Q: What does RPBE//r2SCAN+rVV10 give for the reaction Ca* + TiF4(g) → [1 Ti in Ca's place, with 2 F adsorbed]* + CaF2(g) at a top Ca atom (originally bonded to 5 O) on clean CaO(100) surface (surface unit cell of 1.37 nm²) (remark: not checked against measurements)?
A: The conversion-step reaction energy (negative = exothermic) is -0.19 eV.